DFT (r2SCAN) run on amorphous oxide of In and Zn in the atomic ratio 1:1, In atom (bonded to 6 O at 2.13 to 2.32 Å), melt-quench model no. 7, without defects (remark: such values missed their lab check, which had only other elements; a learned potential made the glass) finished: quadrupole coupling C_Q of ¹¹⁵In = -151 MHz, field-gradient asymmetry η = 0.78
ωB97M-V//ωB97X-D3(BJ) run on gas-phase ion-pair formation e⁻ + Hf(NMe2)(OH)2 → Hf(OH)2⁻ + NMe2⁺ (rearranged) + e⁻ (remark: not checked against measurements) finished: thermochemical threshold energy at 0 K = 9.30 eV
hybrid DFT (HSE06) run on β-silicon nitride, complex formed by a P-for-Si substitution and a Ti-for-Si substitution, charge -2, spin 1/2, about C1 symmetry, nucleus: Si with 4 N at 1.69 to 1.76 Å, 3.02 Å from the atom with the most spin (remark: the isotropic part lacks core polarization) finished: isotropic ²⁹Si hyperfine coupling a = -15.8 MHz, axial ²⁹Si hyperfine coupling b (A∥ = a + 2b) = -0.72 MHz
rev-vdW-DF2 run on amorphous SiO2 with 4.1 OH/nm², band of the O-H stretch of hydrogen-bonded OH bonded to Si (the 2nd highest in wavenumber of 3 such; one mode per cell) at the reacting site after the step O-H* + SiMe3(NEt2) → O-SiMe2(NEt2)* + CH4, 1.5 nm² surface cell (remark: one small patch, and a learned potential made the glass; the product may have lower forms) finished: mean length of the stretching bonds = 0.995 Å
RPBE on r2SCAN geometries run on vanadium nitride (P-6m2), Be diffusing by the vacancy mechanism, substituting for N, as a complex with a vacant N site (remark: not checked against measurements; a structure wasn't relaxed in its final electronic state; activation energies built on it missed their lab check) finished: migration barrier (within the (001) plane) = 2.92 eV, upper bound on the migration barrier (in all three dimensions) = 3.58 eV, top of the highest hop in which the guest moves (above the lowest guest-vacancy pair) = 1.98 eV
rev-vdW-DF2 run on adsorbate-free wurtzite-structure ZnO(10-10), ordered monolayer of the carboxylic acid C7H6O2 (R-COOH → RCOO* + H*, R = phenyl, H* on a surface anion), surface density 3.98 molecules per nm², 2 in each cell (remark: not checked against measurements) finished: reaction energy per molecule (from the uncoated surface and the gas, negative if favourable) = -2.37 eV, reaction energy per area (from the uncoated surface and the gas, negative if favourable) = -9.4 eV/nm²
G0W0@ωB97X-D3(BJ)//ωB97X-D3(BJ) run on gaseous iPrOH, name: isopropanol finished: binding energy of occupied level 7 (counted from the highest, with levels of like energy grouped) = 15.4 eV, binding energy of occupied level 8 (counted from the highest, with levels of like energy grouped) = 15.9 eV, binding energy of occupied level 9 (counted from the highest, with levels of like energy grouped) = 17.6 eV, binding energy of occupied level 10 (counted from the highest, with levels of like energy grouped) = 19.8 eV
DFT (r2SCAN) run on non-crystalline In–Ga–Zn oxide with [In]:[Ga]:[Zn] = 1:4:1, O atom (bonded to 2 In and 2 Zn; 2.73 Å from the defect) at interstitial H (charge -1; as H on metal; nearest metals In at 1.8 Å, Ga at 2.2 Å, Ga at 2.5 Å, Ga at 2.7 Å and In at 2.8 Å) (remark: not checked against measurements; a learned potential made the glass; usually not the lowest form at this charge; includes a lasting rearrangement of the glass; without the cell's charged background, about 0.2 eV higher per unit of positive charge; with the core hole its sign may differ) finished: initial-state O 1s binding-energy shift (relative to its element's mean in the defect-free film) = -0.20 eV, initial-state O 1s binding-energy shift (relative to the same atom without the defect) = -0.16 eV
r2SCAN+rVV10 run on NiSi(010) (clean surface, Pnma indexing, b = shortest axis), Cl atom (bonded to Si of the surface) of reacted WCl5 (split into Cl4W (on Ni and Si) and Cl (on Si)), θ = 0.89 nm⁻² (remark: the thin slab distorts; the surface is metastable, as it has a lower form; other products may be lower) finished: bond length Cl-Si (to the surface) = 2.08 Å, height above the adsorbate-free surface's top heavy atom = 2.0 Å
RPBE on r2SCAN geometries run on Be on Ru's site in amorphous Ru50Ta50, mean over sites (remark: not checked against measurements; a learned potential made the glass; only 2 sites gave a value) finished: substitution energy (against bulk Be and bulk Ru) = -0.11 eV
HISS run on silicon vacancy (V_Si) in the vicinity of the Si(001)-Si2N2O interface, 0.9 Å into the Si from interface 2, at a site bonded to 1 N + 1 O + 2 Si (remark: one site in one model; the carrier is trapped on other atoms nearby; a broken-symmetry spin state; the same calculation in HSE06 missed its lab check) finished: transition level above valence band of Si (0/-1) = 1.11 eV
DD-PBE0 on HSE06 geometries run on HZO (Pc), complex formed by a Sc-for-Hf substitution and a W-for-Hf substitution, polar orthorhombic phase, Hf and Zr in alternate (001) planes, charge 0, spin 1/2, about C1 symmetry, nucleus: Hf with 7 O at 2.03 to 2.26 Å, 3.8 Å from the atom with the most spin (remark: hardly checked against measurements for such a metal; the isotropic part lacks core polarization) finished: isotropic ¹⁷⁷Hf hyperfine coupling a = 3.04 MHz, axial ¹⁷⁷Hf hyperfine coupling b (A∥ = a + 2b) = 0.32 MHz
RPBE//r2SCAN+rVV10 run on dimerized Si0.5Ge0.5(100)-(2×1) with all dimer atoms singly capped by chlorine, etch step (*Ge)2(*GeCl)SiCl + H(g) → (*Ge)2SiHCl + *GeCl• (H• breaking the Si-Ge dimer bond, from the Si side), r(Si–Cl) 2.04 Å, r(Si–Ge) 2.38, 2.39 and 2.46 Å in the initial state, scission of the 2.46 Å bond, 1.22 nm² cell (remark: not checked against measurements; one random arrangement of the alloy) finished: reaction energy (from the separated reactants to the product) = -1.20 eV
r2SCAN+rVV10 run on V_O near the amorphous-Al2O3/SnO(001) interface, 2.7 Å into the SnO from interface 1, total charge 0, reaction: the O vacancy + H2 → 2 H on its cations (remark: one path at one site in one model; only H's modes are counted; not checked against measurements) finished: zero-point correction to the forward barrier (with hydrogen) = -0.076 eV, zero-point correction to the forward barrier (with deuterium) = -0.054 eV, zero-point correction to the reverse barrier (with hydrogen) = -0.047 eV, zero-point correction to the reverse barrier (with deuterium) = -0.033 eV, zero-point correction to the reaction energy (with hydrogen) = -0.029 eV, zero-point correction to the reaction energy (with deuterium) = -0.021 eV
HSE06 ΔSCF run on HfO2 on Si(001), Si atom (bonded to 1 H at 1.51 Å, 1 O at 1.65 Å and 2 Si at 2.39 to 2.42 Å; bonded to the added H; 0.1 Å into the Si from the interface) at an O vacancy with added 2 H (charge 0; at the interface) in a stack (remark: atoms' shifts narrowly missed their lab check; one small model of the interface; the frozen core made Si's shifts 12% too large in test molecules) finished: core-level Si 2p binding-energy shift (relative to the mean line inside the Si without the defect) = 1.22 eV
PBEsol ΔSCF on r2SCAN+rVV10 geometries run on NH-terminated TiN(111) (1 ML of NH on the sites of the next N layer), In atom (in C2H6In; bonded to 2 C, and to 2 N of the surface) of the adsorbed product of the step N-H* + InMe3 → N-InMe2* + CH4, θ = 1.08 nm⁻² (remark: not checked against measurements; an idealized termination; the product may have lower forms; the hole is probably overscreened in this small cell) finished: core-level In 3d5/2 binding-energy shift (relative to In bonded to 3 C in gaseous InMe3, after adding the adsorbate-free surface's work function) = -3.35 eV